First-principles data

Calculations on a complex of an Al dopant on a Hf site and an Al dopant on a Hf site (AlHf–AlHf) in monoclinic hafnium oxide [P21/c] (net magnetization 2 μB (q = +2), 1 μB (q = +1)) with HISS (remark: the same atoms are lower as another defect; from an extrapolated curve; such barriers missed their lab check, and real ones can be far lower) yield a Marcus barrier for electron capture in charge state +2 of 2.42 eV. With HISS, we obtain for a complex of substitutional Ga and substitutional Sn (GaSi–SnSi) in diamond cubic silicon (net magnetization 1 μB (q = 0), 0 μB (q = -1)) (remark: the pair isn't bound at some charges; such barriers missed their lab check, and real ones can be far lower) a Marcus barrier for electron capture in charge state 0 of 1.26 eV and a Marcus barrier for hole capture in charge state -1 of 0.03 eV. Calculations on a Te dopant on an O site (TeO) in alpha-alumina [R-3c] (net magnetization 0 μB (q = +4), 1 μB (q = +3)) with DD-r²SCAN (remark: it has rearranged away from the named sites; one charge is never the lowest (negative U); an unsure charge correction; such barriers missed their lab check, and real ones can be far lower) yield a Marcus barrier for electron capture in charge state +4 of 2.43 eV, a classical barrier for hole capture at charge state +3 (configuration-coordinate diagram) of 1.40 eV and a Marcus barrier for hole capture in charge state +3 of 1.11 eV. Calculations on a complex of a Li dopant on a Ga site and a Sc dopant on a Ga site (LiGa–ScGa) in hexagonal gallium nitride (net magnetization 3 μB (q = +1), 2 μB (q = 0)) with HISS (remark: the same atoms are lower as another defect; the spin is unsure; such barriers missed their lab check, and real ones can be far lower) yield a Marcus barrier for electron capture in charge state +1 of 2.44 eV, a classical barrier for hole capture at charge state 0 (configuration-coordinate diagram) of 0.05 eV and a Marcus barrier for hole capture in charge state 0 of 0.05 eV. Calculations on a complex of H in an interstitial position and O in an interstitial position (H_i–O_i) in 4H-silicon carbide (total magnetic moment 1 μB for q = 0 and 0 μB for q = -1, metastable configuration at q = -1) with r²SCAN (remark: one charge is never the lowest (negative U); one charge would lose its carrier to a band; from an extrapolated curve; such barriers missed their lab check, and real ones can be far lower) yield a Marcus barrier for electron capture in charge state 0 of 0.20 eV and a Marcus barrier for hole capture in charge state -1 of 2.44 eV.